According to HSE06@PBE, In₄YAl₃N₈ in Cm, #8 has a computed E_g (direct) of 1.855 eV.